DFT results

Crystal, Space group, Case, Functional, Remark, Result
GeSi₃, P4̄m2, "gold interstitial defect, atomically ordered alloy, each species in equilibrium with its pure elemental phase", rev-vdW-DF2 with HSE06 band edges, a lower state may be missing; not checked against measurements, defect formation energy with E_F halfway between the VBM and CBM 2.68 eV; favored charge state for the Fermi level at the gap center 1 e
corundum (alumina), -, titanium interstitial defect, DD-RSH-CAM, a lower state may be missing; the guest may have taken a host atom's site; less sure for a partly filled d or f shell; the host's gap may be too wide; this method missed its lab check, ε(4+/3+) − E_v 3.68 eV; E_c − ε(4+/3+) 6.30 eV; ε(3+/2+) − E_v 6.54 eV; E_c − ε(3+/2+) 3.44 eV
bulk crystalline ZnCl₂, Pna21, etch reaction ZnCl2(s) + 2 Hacac(g) → Zn(acac)2(g) + 2 HCl(g), rev-vdW-DF2//r²SCAN+rVV10, only r2SCAN+rVV10 has a lab check's verdict, overall reaction energy per atom removed 1.73 eV
wz-AlN with a cation-site B concentration of 25%, -, "zero pressure, one Al₃₆B₁₂N₄₈ SQS", DFT-PBEsol, -, stiffened longitudinal acoustic velocity along c 10.90 km s⁻¹
amorphous SiO2 with 4.1 OH per nm², -, "reaction O-H* + SiMe3(OMe) → O-SiMe2(OMe)* + CH4 (first ligand exchange), 1.45 nm² cell", HSE06-D3(BJ)//r²SCAN+rVV10, r2SCAN+rVV10 missed its lab check on barriers; a higher saddle may lie on the way; one patch of a glass that a learned potential made; the reference surface relaxed to a lower form, "surface reaction barrier from the adsorbed reactant, E_act 1.93 eV; transition-state energy relative to the separated reactants 0.82 eV; reverse activation energy from the adsorbed products 2.73 eV; overall barrier height, largest energy difference between any state and a later, higher one, counting desorption 1.93 eV"
polar orthorhombic (Pca21) HfO₂ with Sc on 9.38% of the cation sites and P on 9.38% of the cation sites, -, "zero pressure, one Hf₂₆Sc₃P₃O₆₄ SQS", DFT (LDA), -, "tr(ε^S)/3 (static, relative) 21.2; clamped static relative permittivity along a (long axis) 19.4; strain-clamped static dielectric constant ε_bb 21.6; static dielectric constant along the polar c axis at fixed strain 22.5"
solid Cu(C15H21N2)2 (C15H21N2 has SMILES CN=C(C=C(C)[N-]CC(C)C)c1ccccc1), -, C2/c molecular crystal with 2 formula units in the primitive unit cell, rev-vdW-DF2, "this method missed its lab check on differences between like compounds; melting and decomposition are ignored; this method overstates metal-organics' vapor pressures, on average over tenfold; this functional's sublimation energies depend on the pseudopotentials", log10(p_vap/Pa) at 25 °C -8.5; log10(p_vap/Pa) at 150 °C 0.4; log10(p_vap/Pa) at 200 °C 2.6; log10(p_vap/Pa) at 250 °C 4.4; sublimation temperature T_sub at a vapour pressure of 1 mmHg 462 K
"Pca2_1 HfO₂:(La,Gd) with 3.12% La and 3.12% Gd on the cation sublattice and 1.56% charge-compensating V_O on the O sublattice", -, "zero stress, one Hf₃₀LaGdO₆₃ SQS supercell, coherent switching, oxygen moving across the cation planes, Pbcm pathway", r²SCAN+rVV10, 4f levels left out, V_TS per cation 32.93 Å3; calculated band gap (at the transition state) 3.9 eV